Computed values

| Formula | Symmetry | Theory | ε_1 at 633 nm | Imaginary permittivity ε″ at 633 nm |
|---|---|---|---|---|
| Pd12Ag3Al | P4/mmm | r²SCAN | -11 | 17 |
| strontium lanthanum palladium silicide (SrLaPd4Si4) | P4/mmm | r²SCAN | -6.1 | 8.2 |
| Hf6RhAs2 | P-62m | r²SCAN | -2.1 | 26 |
| CaScSn6 intermetallic | P4/mmm | r²SCAN | -23 | 27 |
| WRh2Ir | Ama2 | r²SCAN | 21 | 42 |
| cobalt ruthenium aluminum germanide (CoRuAlGe) | F-43m | r²SCAN | 3.7 | 17 |
| BaMg2Ga intermetallic | P4/nmm | r²SCAN | -7.6 | 21 |
| Pd2PtAgAu4 intermetallic | P4/mmm | r²SCAN | -8.7 | 15 |
| yttrium rhodium indium arsenide (YRh5InAs2) | P4/mmm | r²SCAN | -7.1 | 25 |
| TiRuPtZn intermetallic | F-43m | r²SCAN | 8.2 | 22 |
| dysprosium aluminum germanide (Dy2Al3Ge4) | Cmce | r²SCAN | 1.1 | 35 |
| Ni2Ir intermetallic | Immm | r²SCAN | -15 | 30 |
| InSn4 intermetallic | Immm | r²SCAN | -38 | 31 |
| MgZrInAl intermetallic | Pmmm | r²SCAN | 6.7 | 23 |
| Er2Cu2In intermetallic | P4/mbm | r²SCAN | -2.3 | 15 |
| BaC6 | P63/mmc | r²SCAN | -5.6 | 1.9 |
| AuZn2 intermetallic | Cmcm | r²SCAN | -13 | 19 |
| Ca4LaAg5 | P4/mmm | r²SCAN | -6.1 | 9.0 |
| palladium bismuth telluride (Pd8Bi2Te) | C2/m | r²SCAN | -4.7 | 19 |
| calcium nickel hydride (CaNi2H6) | P6/mmm | r²SCAN | -0.10 | 4.6 |
| V3Mn2 intermetallic | P4/mmm | r²SCAN | 6.0 | 20 |
| copper scandium telluride (CuScTe2) | P2/m | r²SCAN+rVV10 | 8.7 | 12 |
| LaMg2In intermetallic | F-43m | r²SCAN | 1.1 | 31 |
| SrLa2Mg intermetallic | Immm | r²SCAN | -11 | 17 |